Calculated properties

1. CrTaO4 (chromium(III) tantalate) (P2/c): r2SCAN+U heat of formation -2.88 eV per atom
2. RbK2RhCl6 (Pmmn): r2SCAN+rVV10 heat of formation -1.72 eV per atom
3. CuFe5(PO4)6 (R3): r2SCAN+U heat of formation -2.07 eV per atom
4. Ca2CuScO3Se (P4/nmm): DFT-r2SCAN heat of formation -2.65 eV per atom
5. CuPdPuO6 (P-1): r2SCAN+U heat of formation -1.48 eV per atom
6. Y4MgZn3 (Pmmm): DFT-r2SCAN heat of formation -0.30 eV per atom
7. ZrNb3O6 (R-3): DFT-r2SCAN heat of formation -2.88 eV per atom
8. Ta2NbSb (P42/mmc): DFT-r2SCAN heat of formation -0.23 eV per atom
9. V2W5Mo5 (C2/m): DFT-r2SCAN heat of formation -0.07 eV per atom
10. C4H10BrNO (P2_1/c): r2SCAN+rVV10 heat of formation -0.32 eV per atom
11. Cu2CoBr4 (I-42m): r2SCAN+U+rVV10 heat of formation -0.46 eV per atom
12. NbFeSi (Cmcm): DFT-r2SCAN heat of formation -0.51 eV per atom
13. Pu5Os3 (I4/mcm): DFT-r2SCAN heat of formation -0.14 eV per atom
14. MgPtAsO6 (P-31c): DFT-r2SCAN heat of formation -1.40 eV per atom
15. ErFe6Ge6 (P6/mmm): DFT-r2SCAN heat of formation -0.22 eV per atom
16. Ti2MnFe (Fm-3m): DFT-r2SCAN heat of formation -0.15 eV per atom